Computed values

We ran r2SCAN on N occupying the oxygen site in underdense a-InGaZnO4 (ρ = 5.53 g cm⁻³) (original O-site coordination: 1 Ga + 3 Zn at 1.88, 1.96, 2.03 and 2.12 Å, respectively) (remark: a learned potential made the glass; not checked against measurements, and a related check on crystals missed; the RPA puts such levels lower in energy; one site in one model; includes a lasting rearrangement of the glass) and found that its (-1/+1) transition level below the conduction band is 0.53 eV.